Computed values

- SrFeCoSi2 [I-4m2, #119], +2.25% (001) biaxial strain: HSE lowest q = 0 optical phonon frequency ν_opt (minus sign if imaginary) 139.5 cm^-1
- Ba2Cd2P2O [I4/mmm, #139], in the Ba2Sr2P2O lattice: MACE-MPA-0 (machine-learned potential) lowest q = 0 optical phonon frequency ν_opt (minus sign if imaginary) -83.74 cm^-1
- CuAl2-type Ta2Ni, +2% (100) biaxial strain: GGA-PBEsol lowest q = 0 optical phonon frequency ν_opt (minus sign if imaginary) 79.61 cm^-1
- Sc2RuPt [P4/mmm, #123], +3% (100) biaxial strain: GGA-PBEsol lowest q = 0 optical phonon frequency ν_opt (minus sign if imaginary) 115.1 cm^-1
- ScIr2Ga2 [I4/mmm, #139]: HSE lowest q = 0 optical phonon frequency ν_opt (minus sign if imaginary) 62.46 cm^-1
- TiNi2P2 [I4/mmm]: optPBE-vdW lowest q = 0 optical phonon frequency ν_opt (minus sign if imaginary) 128.1 cm^-1
- Sn2PtS3Se3 [P3m1, #156], uniaxial [0001] strain of -2.4%: rVV10 lowest q = 0 optical phonon frequency ν_opt (minus sign if imaginary) 25.75 cm^-1
- Ni4InGe3 [Im-3m]: r²SCAN (remark: doubtful) lowest q = 0 optical phonon frequency ν_opt (minus sign if imaginary) -45.70 cm^-1
- antifluorite magnesium silicide: LDA lowest q = 0 optical phonon frequency ν_opt (minus sign if imaginary) 264.4 cm^-1
- InPb [P4/mmm, #123]: r²SCAN lowest q = 0 optical phonon frequency ν_opt (minus sign if imaginary) 43.26 cm^-1
- InGa4AlAs6 [P3m1, #156]: PET-MAD-S 1.6 (machine-learned potential) lowest q = 0 optical phonon frequency ν_opt (minus sign if imaginary) 34.44 cm^-1, lattice thermal conductivity (κxx + κyy + κzz)/3 at 300 K 20.05 W/(m K), κL (⊥ c, 300 K) 23.40 W/(m K), κL,c(300 K) 13.35 W/(m K), direction-averaged lattice contribution to the thermal conductivity at 300 K with every element isotopically pure 20.34 W/(m K)
- Ru3HgSiGe [I4/mmm, #139]: HSE lowest q = 0 optical phonon frequency ν_opt (minus sign if imaginary) -67.91 cm^-1
- B20 PdAl, -1% (001) biaxial strain: PET-MAD-S 1.6 (machine-learned potential) lowest q = 0 optical phonon frequency ν_opt (minus sign if imaginary) 123.1 cm^-1
- SrCaPd2Ga2 [P-3m1, #164], in the SrCaAu2Ga2 lattice: GGA-PBEsol lowest q = 0 optical phonon frequency ν_opt (minus sign if imaginary) 58.37 cm^-1
- PtPd2Au [P4/mmm, #123]: PET-MAD-S 1.6 (machine-learned potential) lowest q = 0 optical phonon frequency ν_opt (minus sign if imaginary) 106.5 cm^-1
- molybdenum trisulfide (MoS3) [Imma, #74], +1% (001) biaxial strain: HSE lowest q = 0 optical phonon frequency ν_opt (minus sign if imaginary) -274.5 cm^-1